According to DFT (r2SCAN), recoil-free γ-ray resonance absorption by iridium-193 in LiCe$_2$Ir$_4$Si$_3$ (P-4m2, no. 115) has an average isomer shift relative to Ir metal of 0.87 mm/s.
According to DFT (r2SCAN), the 193Ir Mössbauer spectrum of Ti2CoIr2AuAl2 (P-4m2) has an average isomer shift relative to Ir metal of 1.02 mm/s.
At the DFT (r2SCAN) level, recoil-free γ-ray resonance absorption by iridium-193 in Mn$_2$RuIr$_9$ (P4/mmm, no. 123) shows an average isomer shift relative to Ir metal of 0.43 mm/s.
According to DFT (r2SCAN), recoil-free γ-ray resonance absorption by iridium-193 in MoIrZn (P4mm, no. 99) has an average isomer shift relative to Ir metal of 0.75 mm/s.
According to DFT (r2SCAN), recoil-free γ-ray resonance absorption by iridium-193 in LaMg$_3$Ir$_2$ (C2/m, no. 12) has an average isomer shift relative to Ir metal of 1.84 mm/s.
At the DFT (r2SCAN) level, recoil-free γ-ray resonance absorption by iridium-193 in Fe$_6$RhIr$_3$ (P2$_1$/m, no. 11) shows an average isomer shift relative to Ir metal of 0.07 mm/s.
At the DFT (r2SCAN) level, recoil-free γ-ray resonance absorption by iridium-193 in skutterudite Sn$_3$Ir$_2$S$_3$ (R-3, no. 148) shows an average isomer shift relative to Ir metal of -0.76 mm/s.
According to DFT (r2SCAN), the 193Ir Mössbauer spectrum of RuIr3Ga4 (Pmmm) has an average isomer shift relative to Ir metal of -1.16 mm/s.
According to DFT (r2SCAN), the 193Ir Mössbauer spectrum of CrFeIr6 (P-6m2) has an average isomer shift relative to Ir metal of 0.45 mm/s.
According to DFT (r2SCAN), the 193Ir Mössbauer spectrum of La2NiIr3Ga4 (P-4m2) has an average isomer shift relative to Ir metal of 0.92 mm/s.
At the DFT (r2SCAN) level, the 193Ir Mössbauer spectrum of Ti5TaIr6 (Immm) shows an average isomer shift relative to Ir metal of 1.20 mm/s.
At the DFT (r2SCAN) level, the 193Ir Mössbauer spectrum of BaIr2O6 (R3) shows an average isomer shift relative to Ir metal of -0.06 mm/s.
At the DFT (r2SCAN) level, recoil-free γ-ray resonance absorption by iridium-193 in Sr$_2$Ir$_3$Ge$_5$ (Ibam, no. 72) shows an average isomer shift relative to Ir metal of -0.08 mm/s.
According to DFT (r2SCAN), the 193Ir Mössbauer spectrum of MnRh2Ir5 (I4/mmm) has an average isomer shift relative to Ir metal of 0.44 mm/s.
According to DFT (r2SCAN), recoil-free γ-ray resonance absorption by iridium-193 in V$_2$FeNiIr$_2$Al$_2$ (P-4m2, no. 115) has an average isomer shift relative to Ir metal of 1.29 mm/s.
According to DFT (r2SCAN), recoil-free γ-ray resonance absorption by iridium-193 in MnIr$_6$Al$_5$ (Cmmm, no. 65) has an average isomer shift relative to Ir metal of -0.46 mm/s.
At the DFT (r2SCAN) level, the 193Ir Mössbauer spectrum of Ti2Ir2BiSb (Pm) shows an average isomer shift relative to Ir metal of 0.48 mm/s.
At the DFT (r2SCAN) level, Ir-193 Mossbauer data on orthorhombic RhIr3ZnB3 (Pmmm, orthorhombic) shows an average isomer shift relative to Ir metal of -0.40 mm/s.
At the DFT (r2SCAN) level, recoil-free γ-ray resonance absorption by iridium-193 in W$_5$NiIr$_4$ (P4/mmm, no. 123) shows an average isomer shift relative to Ir metal of 0.78 mm/s.
According to DFT (r2SCAN), the 193Ir Mössbauer spectrum of PdIr2O6 (P321) has an average isomer shift relative to Ir metal of -0.99 mm/s.
At the DFT (r2SCAN) level, recoil-free γ-ray resonance absorption by iridium-193 in Zr$_2$Ir$_3$PtSi$_4$ (P-4m2, no. 115) shows an average isomer shift relative to Ir metal of 0.77 mm/s.
At the DFT (r2SCAN) level, recoil-free γ-ray resonance absorption by iridium-193 in Mg$_2$CrIr$_5$B$_2$ (P4/mbm, no. 127) shows an average isomer shift relative to Ir metal of -0.03 mm/s.
According to DFT (r2SCAN), recoil-free γ-ray resonance absorption by iridium-193 in Sr$_3$Ir$_3$Ga$_8$ (Immm, no. 71) has an average isomer shift relative to Ir metal of -0.34 mm/s.
At the DFT (r2SCAN) level, the 193Ir Mössbauer spectrum of NbIr6Zn5 (Cmmm) shows an average isomer shift relative to Ir metal of -0.73 mm/s.
According to DFT (r2SCAN), recoil-free γ-ray resonance absorption by iridium-193 in MgTi$_2$Ir$_3$ (P4/mmm, no. 123) has an average isomer shift relative to Ir metal of 1.00 mm/s.
At the DFT (r2SCAN) level, recoil-free γ-ray resonance absorption by iridium-193 in Ti$_5$Ir$_4$In (P4/mmm, no. 123) shows an average isomer shift relative to Ir metal of 1.30 mm/s.
According to DFT (r2SCAN), the 193Ir Mössbauer spectrum of La8Ir4In (C2/m) has an average isomer shift relative to Ir metal of 3.27 mm/s.
According to DFT (r2SCAN), recoil-free γ-ray resonance absorption by iridium-193 in Ag$_7$IrF$_{12}$ (P-1, no. 2) has an average isomer shift relative to Ir metal of -1.71 mm/s.
According to DFT (r2SCAN), the 193Ir Mössbauer spectrum of Sr4PdIr2O9 (P1) has an average isomer shift relative to Ir metal of -0.69 mm/s.
At the r²SCAN+rVV10 level, recoil-free γ-ray resonance absorption by iridium-193 in BaSr$_3$Ir$_2$ (C2/m, no. 12) shows an average isomer shift relative to Ir metal of 2.41 mm/s.
At the DFT (r2SCAN) level, recoil-free γ-ray resonance absorption by iridium-193 in Y$_3$Ir$_3$In$_2$Sn (Amm2, no. 38) shows an average isomer shift relative to Ir metal of 0.92 mm/s.
At the DFT (r2SCAN) level, recoil-free γ-ray resonance absorption by iridium-193 in Y$_3$Ir$_7$Si$_4$ (C2/m, no. 12) shows an average isomer shift relative to Ir metal of 0.10 mm/s.